DFT results

DFT-PBE gives Pb2SiGe3 (space group P3m1) a lattice constant a of 4.333 Å, a lattice constant c of 10.82 Å, a density of 6.234 g/cm³, a mean distance to the nearest neighbour of 2.627 Å, a shortest distance from Pb to its first shell of neighbours of 2.719 Å and a longest distance from Pb to its first shell of neighbours of 2.758 Å.